Computed values

C$_6$H$_{10}$N$_{22}$O$_4$ in #2
functional: DFT-LDA
calculated E$_{gap}$: 2.65 eV

Y6RuO12 in R-3
functional: DFT (PBEsol)
calculated E$_{gap}$: 0.00 eV

Ba2AlNbO6 in Fm-3m
functional: hybrid DFT (HSE06)
calculated E$_{gap}$: 4.62 eV

Sc3S4 in Cmmm
functional: LDA+SOC
calculated E$_{gap}$: 0.00 eV